Within PBEsol, a neutral Zr-on-Mg antisite in MgZr2Sn (I4/mmm) (36-atom cell) is found to have a density of states within about 0.4 eV of the Fermi level of 0.690 states/eV per atom.

Within PBEsol, substitutional Re on the Mo site in Mo₄MnB₂Si (Fmmm, #69) (1 in 16) (remark: not the ground state) is found to have a density of states within about 0.4 eV of the Fermi level of 0.641 states/eV per atom, a spin polarisation near the Fermi level of 11.76 %, a net spin moment of the cell of 8.448 μB and a largest spin moment on one atom of 1.893 μB.

Cu6GaSn (P-6m2) was studied in LDA, where its density of states within about 0.4 eV of the Fermi level equals 0.290 states/eV per atom.

Within r2SCAN, Hf₆Co₄Cu₅Au (Amm2, #38) is found to have a density of states within about 0.4 eV of the Fermi level of 0.678 states/eV per atom and an energy of mixing from Hf3Co2Au3 and Hf3Co2Cu3 in the P-62m structure of -4.034 meV/atom.

Within HSEsol, Ba₃Mg₂Zn (P4/mmm, #123) is found to have a density of states within about 0.4 eV of the Fermi level of 0.779 states/eV per atom.

Sc₂NiGa (P4/mmm, #123) was studied in LDA, where its density of states within about 0.4 eV of the Fermi level equals 0.670 states/eV per atom.

Ni₂Cu₃Al₄In (Cm, #8) was studied in r2SCAN, where its density of states within about 0.4 eV of the Fermi level equals 0.285 states/eV per atom and its energy of mixing from Ni2Cu3Al5 and Ni2Cu3In5 in the Cm structure equals 54.92 meV/atom.

ScRh₄ (C2/m, #12) was studied in PBEsol, where its density of states within about 0.4 eV of the Fermi level equals 1.038 states/eV per atom.

MoNi7 (P-6m2) was studied in r2SCAN+SOC, where its density of states within about 0.4 eV of the Fermi level equals 1.383 states/eV per atom.

Hf substituting for Y in YScPt (P31m) (1 in 9) was studied in HSE06, where its density of states within about 0.4 eV of the Fermi level equals 0.687 states/eV per atom.

Substitutional Sn on the Mn site in B2 NiMn (1 in 16) was studied in r2SCAN, where its density of states within about 0.4 eV of the Fermi level equals 0.516 states/eV per atom, its spin polarisation near the Fermi level equals -41.30 % and its largest spin moment on one atom equals 3.891 μB.

Within r2SCAN, substitutional Cd on the Sn site in AuAg₂Sn (P4/mmm, #123) (1 in 8) is found to have a density of states within about 0.4 eV of the Fermi level of 0.292 states/eV per atom.

Within optB88-vdW, Y₄Ir₇Ge₆ (Im-3m, #229) is found to have a density of states within about 0.4 eV of the Fermi level of 0.381 states/eV per atom.

A neutral Ga antisite on the Y site (next to 1 Ga, 12 Ni and 3 Y) in Y₃Ni₈Ga (Cm, #8) (36-atom cell) was studied in LDA, where its density of states within about 0.4 eV of the Fermi level equals 0.813 states/eV per atom.

Within BEEF-vdW, Hf3ZrN4 (P-6m2) is found to have a density of states within about 0.4 eV of the Fermi level of 0.251 states/eV per atom.

GdNiGa₄ (P2₁/m, #11) was studied in r2SCAN, where its density of states within about 0.4 eV of the Fermi level equals 0.297 states/eV per atom, its spin polarisation near the Fermi level equals -0.58 % and its largest spin moment on one atom equals 7.085 μB.

Within HSE03, substitutional Cr on the Nb site (4-fold site) in pentaniobium trisilicide (Fmmm, #69) (1 in 20) is found to have a density of states within about 0.4 eV of the Fermi level of 0.333 states/eV per atom, a spin polarisation near the Fermi level of 7.92 %, a net spin moment of the cell of 2.046 μB and a largest spin moment on one atom of 2.937 μB.

PdBiTe (P213) was studied in SCAN, where its density of states within about 0.4 eV of the Fermi level equals 0.428 states/eV per atom.

Within r2SCAN+SOC, a neutral vanadium vacancy (site 1 of 2) in Ta₂WV₃C₆ (C2/m, #12) (24-atom cell) is found to have a density of states within about 0.4 eV of the Fermi level of 0.426 states/eV per atom.

ZrGaSe (P4/nmm, #129) was studied in SCAN, where its density of states within about 0.4 eV of the Fermi level equals 0.481 states/eV per atom.

Within HISS, substitutional Fe on the Cu site in auricupride (AuCu₃) (1 in 24) is found to have a density of states within about 0.4 eV of the Fermi level of 0.231 states/eV per atom, a spin polarisation near the Fermi level of -3.65 %, a net spin moment of the cell of 3.723 μB and a largest spin moment on one atom of 3.682 μB.

Within PBEsol, Au₅Ni₄ (I4/mmm, #139) is found to have a density of states within about 0.4 eV of the Fermi level of 1.435 states/eV per atom, a spin polarisation near the Fermi level of -26.20 % and a largest spin moment on one atom of 0.244 μB.

Within optB88-vdW, a neutral Ir vacancy (next to 10 Ir and 2 Mo) in MoIr₇ (Fm-3m, #225) (32-atom cell) is found to have a density of states within about 0.4 eV of the Fermi level of 0.856 states/eV per atom.

Zr₃Ir₂NiZnAl₂ (Cm, #8) was studied in r2SCAN, where its density of states within about 0.4 eV of the Fermi level equals 0.545 states/eV per atom.